First-principles data

We ran MACE-MPA-0 (machine-learned potential) on a two-dimensional crystal of tin(IV) sulfide (uniaxial ε = +2% along the shortest lattice translation) and found that its strain-induced change in total energy is 3.005 meV per atom and its uniaxial stress (tension positive) is 1.180 N/m.

When GeSiO4 (P321) (-1% biaxial strain in the (0001) plane) is calculated with rigid-ion Morse (force field), the strain-induced change in total energy is 1.448 meV per atom and the half-trace of the in-plane stress tensor (compression negative) is -1.349 GPa.

We ran PBEsol on WTeMoO₉ (P3m1, No. 156) (shear strain of +1.5% between the [0001] and [11̄00] directions) and found that its strain-induced change in total energy is 1.419 meV per atom and its shear stress is 3.018 GPa.

When Mg₂Cd₄ZnS₇ (R3̄m, No. 166) ((0001) in-plane biaxial strain of -1%) is calculated with PET-OMAD-S (machine-learned potential), the strain-induced change in total energy is 1.639 meV per atom and the half-trace of the in-plane stress tensor (compression negative) is -1.426 GPa.

We ran PBE on Sc2InGa2N5 (R-3m) (+0.75% biaxial strain in the (0001) plane) and found that its strain-induced change in total energy is 1.674 meV per atom and its half-trace of the in-plane stress tensor (compression negative) is 3.295 GPa.

When Nb₃MoSe₈ (Pmm2, No. 25) ((010)-plane biaxial strain: +3%, cell clamped out of plane) is calculated with r2SCAN (remark: doubtful: it includes the strain energy of another functional's geometry), the strain-induced change in total energy is 1.981 meV per atom.

We ran SevenNet-0 (machine-learned potential) on monoclinic hafnia ((001) in-plane biaxial strain of +0.75%) and found that its strain-induced change in total energy is 1.607 meV per atom and its half-trace of the in-plane stress tensor (compression negative) is 2.927 GPa.

We ran PET-OMAD-S (machine-learned potential) on sodium aluminum hydride (I4₁/a, No. 88) ((001) in-plane biaxial strain of -4.5%) and found that its strain-induced change in total energy is 7.838 meV per atom and its half-trace of the in-plane stress tensor (compression negative) is -2.699 GPa.

We ran SevenNet-l3i5 (machine-learned potential) on MgZnAl₄O₈ (Cm, No. 8) ((001) in-plane biaxial strain of -1.5%) and found that its strain-induced change in total energy is 3.537 meV per atom and its half-trace of the in-plane stress tensor (compression negative) is -3.778 GPa.

We ran SevenNet-0 (machine-learned potential) on V₂TaNbO₈ (Immm, No. 71) (+1.6% strain applied along the [001] axis) and found that its strain-induced change in total energy is 1.071 meV per atom and its longitudinal stress in uniaxial tension (+) or compression (−) is 2.029 GPa.

We ran PBEsol on a sheet of TiZr2S6 (+1.2% uniaxial strain in its plane, at right angles to a shortest lattice vector) and found that its strain-induced change in total energy is 1.223 meV per atom and its uniaxial stress (tension positive) is 0.909 N/m.

When Sc2Ge2Te5 (P-3m1) (+1.2% biaxial strain in the (0001) plane) is calculated with LDA, the strain-induced change in total energy is 2.273 meV per atom and the half-trace of the in-plane stress tensor (compression negative) is 1.101 GPa.

When NbN (I41md) (-2.25% biaxial strain in the (001) plane) is calculated with PET-OMAD-S (machine-learned potential), the strain-induced change in total energy is 24.39 meV per atom and the half-trace of the in-plane stress tensor (compression negative) is -17.12 GPa.

We ran PBE on Ni6InAs (P4/mmm) (+2.4% biaxial strain in the (100) plane) and found that its strain-induced change in total energy is 7.113 meV per atom and its half-trace of the in-plane stress tensor (compression negative) is 3.737 GPa.

When RuAl₂ (I4/mmm, No. 139) (-1% strain applied along the [100] axis) is calculated with PBE, the strain-induced change in total energy is 1.105 meV per atom and the longitudinal stress in uniaxial tension (+) or compression (−) is -2.346 GPa.

We ran PET-OMAD-S+D3(BJ) (machine-learned potential) on In₃GaSe₃S (P3m1, No. 156) ((0001)-plane biaxial strain: +2.4%, cell clamped out of plane) and found that its strain-induced change in total energy is 8.992 meV per atom and its half-trace of the in-plane stress tensor (compression negative) is 2.219 GPa.

When alpha-boron suboxide (-1.6% strain applied along the [11̄00] axis) is calculated with r2SCAN+rVV10, the strain-induced change in total energy is 3.553 meV per atom and the longitudinal stress in uniaxial tension (+) or compression (−) is -9.454 GPa.

When GaAl₂As₃ (I4̄m2, No. 119) ((001)-plane biaxial strain: +2%, cell clamped out of plane) is calculated with MACE-MPA-0 (machine-learned potential), the strain-induced change in total energy is 9.284 meV per atom and the half-trace of the in-plane stress tensor (compression negative) is 2.988 GPa.

When InAlSb2 (P3m1) (+3.6% shear strain between [11-20] and [0001]) is calculated with PBEsol, the strain-induced change in total energy is 2.465 meV per atom and the shear stress is 0.687 GPa.

When NbV₂MoS₆ (R3, No. 146) ((0001) in-plane biaxial strain of +0.5%) is calculated with MACE-MPA-0 (machine-learned potential), the strain-induced change in total energy is 0.230 meV per atom and the half-trace of the in-plane stress tensor (compression negative) is 0.406 GPa.

We ran PBE on BiInO3 (Pnma) (+1% biaxial strain in the (001) plane) and found that its strain-induced change in total energy is 1.594 meV per atom and its half-trace of the in-plane stress tensor (compression negative) is 1.999 GPa.

We ran SevenNet-0 (machine-learned potential) on SnSiO₄ (Cc, No. 9) (-1% strain applied along the [100] axis) and found that its strain-induced change in total energy is 0.154 meV per atom and its longitudinal stress in uniaxial tension (+) or compression (−) is -0.221 GPa.

When Pb₈S₆SeTe (R3̄m, No. 166) (-1% strain applied along the [0001] axis) is calculated with SCAN, the strain-induced change in total energy is 0.446 meV per atom and the longitudinal stress in uniaxial tension (+) or compression (−) is -0.511 GPa.

We ran PBEsol on InAlPAs (R3m, No. 160) ((101̄0)-plane biaxial strain: +2%, cell clamped out of plane) and found that its strain-induced change in total energy is 9.416 meV per atom and its half-trace of the in-plane stress tensor (compression negative) is 3.029 GPa.

We ran PBEsol on tin (Fm3̄m, No. 225) (+1.2% strain applied along the [111] axis) (remark: doubtful: the k-mesh, or the interpolation on it, may be too coarse) and found that its strain-induced change in total energy is -0.984 meV per atom and its longitudinal stress in uniaxial tension (+) or compression (−) is -0.593 GPa.

When InGa₄P₅ (Imm2, No. 44) (+4.5% [100] uniaxial strain, lateral dimensions fixed) is calculated with SevenNet-0 (machine-learned potential), the strain-induced change in total energy is 14.67 meV per atom and the longitudinal stress in uniaxial tension (+) or compression (−) is 4.661 GPa.

We ran GFN1-xTB (tight binding) on Al2PAs (P3m1) (+1.5% biaxial strain in the (0001) plane) and found that its strain-induced change in total energy is 4.177 meV per atom and its half-trace of the in-plane stress tensor (compression negative) is 2.016 GPa.

When AgCu₂Sn (Amm2, No. 38) ((100)-plane biaxial strain: +2%, cell clamped out of plane) is calculated with SevenNet-0 (machine-learned potential), the strain-induced change in total energy is 6.784 meV per atom and the half-trace of the in-plane stress tensor (compression negative) is 3.116 GPa.

We ran PET-OMat-S (machine-learned potential) on Ni3B (Pnma) (-1.2% uniaxial strain along [010]) and found that its strain-induced change in total energy is 0.831 meV per atom and its longitudinal stress in uniaxial tension (+) or compression (−) is -2.397 GPa.

We ran r2SCAN on cubic SrTiO3 (Pm-3m) (-3% uniaxial strain along [111]) and found that its strain-induced change in total energy is 10.85 meV per atom and its longitudinal stress in uniaxial tension (+) or compression (−) is -9.506 GPa.

When Th₂CeO₆ (Immm, No. 71) (+1.6% strain applied along the [001] axis) is calculated with MACE-MPA-0 (machine-learned potential), the strain-induced change in total energy is 2.115 meV per atom and the longitudinal stress in uniaxial tension (+) or compression (−) is 2.917 GPa.

We ran LDA on Pb₄SeTe₃ (R3̄m, No. 166) ((0001) in-plane biaxial strain of -2.4%) and found that its strain-induced change in total energy is 8.096 meV per atom and its half-trace of the in-plane stress tensor (compression negative) is -1.688 GPa.